At the r²SCAN with HSE06 band edges level, Bi vacancy in Bi5O7(NO3) [P21/c] (site 4e at 0.3 0.56 0.41, in equilibrium with the phases into which the crystal would decompose) shows a formation energy at the VBM for charge state -3 of 7.67 eV.

According to r²SCAN with HSE06 band edges, interstitial N in Ti3O3N2 [Cm] has a full width at half maximum of the emission band at room temperature for hole capture at charge -1 of 0.60 eV.

At the r²SCAN level, the P–As complex (P_{Si}–As_{Si}) in low quartz (SiO2) (remark: the host may rearrange around As_Si–P_Si(0)) shows a trap level E_t − E_v (2+/0) of 1.91 eV.

At the r²SCAN with HSE06 band edges level, Fe on Ba's site in rhombohedral BaTiO3 [R3m] (in the growth that favours it most) (remark: further charges may be stable) shows an E_form (E_F at midgap) of 1.19 eV.

At the r²SCAN level, the Y2SiSe(101) surface [I41/amd] (top layer YSe, then YSi) shows a directionally averaged tensile surface stress of 0.6 N/m.

According to HSE06, the M'-type TmTaO4(010) surface (top layer 2 O, then Tm, from the bulk band edges) (remark: 4f levels left out) has a CBM depth below vacuum of 3.12 eV.

According to HSE06, Fe at the Ga position (Fe_{Ga}) in beta-Ga2Se3 (Wyck. 4a, frac. coords. 0.03 0.25 0.5) has a trap level E_t − E_v (0/-) of 0.75 eV and a trap depth E_c − E_t (0/-) of 1.36 eV.

At the r²SCAN with HSE06 band edges level, Er on the K site (Er_{K}) in K4Er3ScO8 [R-3m] (3a site (0, 0, 0), most favorable growth conditions for the defect) (remark: further charges may be stable) shows a formation energy at the VBM for charge state +2 of -5.29 eV and a formation energy at the VBM for charge state +1 of -0.94 eV.

At the r²SCAN+rVV10 with HSE06 band edges level, a Th vacancy defect (Vac_{Th}) in Rb4Th2(P2Se6)3 [P-1] (Wyckoff position 2i (0.19, 0.78, 0.28), at the chemical potential limit that most favours the defect) (remark: further charges may be stable) shows a formation energy at the VBM for charge state 0 of 1.09 eV, a formation energy at the VBM for charge state -1 of 2.11 eV and a formation energy at the VBM for charge state -2 of 3.22 eV.

At the r²SCAN+rVV10 with HSE06 band edges level, H at an interstitial site (H_{i}) in HfSe3 [P21/m] shows a number of unpaired spins in charge state +1 of 0.00 and a number of unpaired spins in charge state 0 of 1.

At the r²SCAN level, the Y2MgFeC(001) surface [P4/mmm] (top layer half a layer of MgFe, then Y2C) shows a directionally averaged tensile surface stress of 1.8 N/m.

At the r²SCAN with HSE06 band edges level, N at the O position (N_{O}) in Sr6YRh(BO3)6 [R-3] (Wyck. 18f, x/a = 0.04, y/b = 0.16, z/c = 0.39) shows a ZPL (h⁺ capture at q = -1) of 2.46 eV, a reorganization energy for hole capture by the q = -1 defect of 0.99 eV, a mean phonon energy of the q → q + 1 hole-capture transition with q = -1 of 79 meV, a lower bound on the Huang–Rhys factor S for hole capture in charge state -1 of 12.4, a classical barrier for nonradiative hole capture in charge state -1 of 0.55 eV and a peak emission energy E_em for hole capture at charge -1 (if radiative) of 1.47 eV.

According to r²SCAN, the LaAu2(10-10) surface [P6/mmm] (top layer Au, then La) has an electron work function of 4.19 eV.

According to HSE06, the Zn–Ga complex (Zn_{Al}–Ga_{Al}) in wurtzite AlN has a binding energy E_b (energy released on pairing) for Fermi level at the valence band maximum of 0.02 eV, a binding energy E_b (energy released on pairing) for Fermi level in the middle of the gap of -0.02 eV, a binding energy E_b (energy released on pairing) for Fermi level at the conduction band minimum of -0.02 eV and a binding energy E_b (energy released on pairing) for neutral defects of 0.00 eV.

At the r²SCAN level, the vacancy–Be complex (Vac_{Al}–Be_{Al}) in B3 AlAs (remark: Be_Al–v_Al can rearrange into a lower defect) shows an energy of the lowest-lying structure found with net charge -4 and pair distance 5.68 Å, referenced to the closest pair of -0.35 eV.

According to r²SCAN with HSE06 band edges, Mg on Ge's site in MgGe2O5 [P-1] (site 1b at 0 0 0.5) has a number of unpaired spins in charge state +1 of 1, a number of unpaired spins in charge state 0 of 0.00, a number of unpaired spins in charge state -1 of 1 and a number of unpaired spins in charge state -2 of 0.00.

At the r²SCAN with HSE06 band edges level, an O vacancy defect (Vac_{O}) in ScTaO4 [Pnc2] (Wyckoff position 4c at (0.19, 0.21, 0.29)) (remark: further charges may be stable) shows a ZPL (h⁺ capture at q = +1) of 3.63 eV, a reorganization energy for hole capture by the q = +1 defect of 1.03 eV, a mean phonon energy of the q → q + 1 hole-capture transition with q = +1 of 60 meV, a lower bound on the Huang–Rhys factor S for hole capture in charge state +1 of 17.0, a classical barrier for nonradiative hole capture in charge state +1 of 1.64 eV and a peak emission energy E_em for hole capture at charge +1 (if radiative) of 2.60 eV.

According to r²SCAN+rVV10 with HSE06 band edges, O at the Br position (O_{Br}) in Mg2BrCl3 [R-3m] has a zero-phonon line (ZPL) for electron capture at q = 0 of 4.55 eV, a reorganisation energy λ for electron capture by a centre of charge 0 of 1.16 eV, an average phonon energy ⟨ħω⟩ for electron trapping at a defect of charge 0 of 41 meV, a Huang–Rhys factor (lower bound) for electron capture in the 0 charge state of 28.1, a classical electron capture barrier for charge state 0 of 2.49 eV and a peak photon energy emitted if electron capture by the 0 charge state is radiative of 3.40 eV.

At the HSE06 level, the w-BN(11-20) surface (top layer BN, then BN, from the bulk band edges) shows a valence band maximum below the vacuum level of 7.28 eV.

At the r²SCAN level, the Be_Mn + Mn_Be antisite pair in Tc2MnBe16 [R3m] (charge: 0) shows an antisite pair formation energy (nearby sites) of -0.08 eV.

According to r²SCAN, the YB3O6(100) surface [Ibam] (top layer 2 O, then B) has a position of filled surface states above the valence band edge of 0.42 eV, a bulk CBM minus lowest unoccupied surface-state energy of 0.25 eV and a directionally averaged tensile surface stress of 3.8 N/m.

At the r²SCAN+U level, a statistically disordered mixed crystal of LuV0.375Ni0.625O3 [Pnma] shows a mean absolute spin magnetic moment within Ni atomic spheres of 1.65 μB and a mean absolute spin magnetic moment within V atomic spheres of 0.37 μB.

At the r²SCAN+rVV10 level, the (0001) surface of Zn2P2Se6 [R-3] (ending in 3 Se over P, from the bulk band edges) shows a CBM depth below vacuum of 4.15 eV.

According to r²SCAN with HSE06 band edges, H at an interstitial site (H_{i}) in Cu2HgSiTeS3 [Cm] (under the most favorable growth conditions for the defect) has an E_form (E_F at midgap) of 1.36 eV.